First-principles data

According to r²SCAN, orthorhombic Sc$_{2}$O$_{3}$ (Fddd) (nonmagnetic calculation) has a density of 3.61 g/cm³ and a cohesive energy of 7.02 eV/atom. Experiment gives Sc2O3 (Ia-3) a cohesive energy of 7.07 eV per atom (heats of formation). Experiment gives Sc2O3 (body-centred cubic, Ia-3) a density of 3.864 g/cm³.